Simulation summary

| Crystal | Symmetry | System | Method | ΔEf [eV/atom] | expt. |
|---|---|---|---|---|---|
| CeZnGeO | P4/nmm | - | r²SCAN | -1.77 | - |
| Ca6Al7O16 | I-43d | - | r²SCAN | -3.27 | - |
| Bi2Te3 (bismuth telluride) | Pnma | - | HSE06+D3 | -0.21 | Bi2Te3 (R-3m): formation enthalpy = -77.4 kJ/mol (298 K) |
| CaTi5O11 | Pnma | - | HSE06 | -3.24 | - |
| Mg2Sn2As3P | C2 | - | r²SCAN | -0.41 | - |
| BaSr2Br6 | P-31m | - | r²SCAN+rVV10 | -2.39 | - |
| NaInS2 | Pna21 | - | r²SCAN | -1.08 | - |
| TiSnO4 | P-421m | - | r²SCAN+rVV10 | -2.63 | - |
| DyAlO3 (dysprosium aluminate) | Pnma | - | r²SCAN | -3.67 | formation enthalpy = -1794.6 kJ/mol (perovskite, 298 K) |
| NiSi64 | R-3m | - | r²SCAN | 0.01 | - |
| Co2Ni14Si16C | P1 | no spin | r²SCAN | -0.37 | - |
| Ba16Co15MnO48 | P-1 | - | r²SCAN+U | -1.99 | - |
| La5AgTe4 | Immm | - | r²SCAN | -1.49 | - |
| LaThCo4 | Pmmm | - | r²SCAN | -0.03 | - |
| MnZr23N12 | Pmm2 | - | r²SCAN | -1.32 | - |
| Ta4Fe4Si7 | I4/mmm | - | r²SCAN | -0.47 | - |
| La2Ni2Bi | Cmmm | - | r²SCAN | -0.57 | - |
| LaMgIn5 | P4/mmm | - | r²SCAN | -0.35 | - |
| Ti2CrPd | P4/mmm | - | r²SCAN | -0.31 | - |
| Ca4Al6O13 | I-43m | - | r²SCAN | -3.28 | - |
| Ag4CdGe2S7 | Cc | - | r²SCAN | -0.38 | - |
| Mg2TeSe | R3m | - | HSE06+D3 | -1.16 | - |
| Zr3N4 (zirconium(IV) nitride) | Cmcm | - | r²SCAN | -1.78 | - |
| FeTiSbO6 | P42nm | - | HSE06 | -2.09 | - |